| formula | symmetry | method | remark | result |
|---|---|---|---|---|
| In2SeS | P21/m | MS-PBEl | - | orientationally averaged effective hole mass (harmonic average) 0.291 m₀ |
| trigonal Ti4V2C3N3 | #156 | PET-OMat-S (machine-learned potential) | without LO-TO splitting | maximum zone-center phonon frequency (no LO-TO splitting) 699 cm^-1 |
| MgZnSeTe | Cc | PBEsol | - | orientationally averaged effective hole mass (harmonic average) 0.342 m₀ |
| cubic PbSn3Au2 | #224 | GAM | - | formation energy per atom 0.0 eV atom⁻¹ |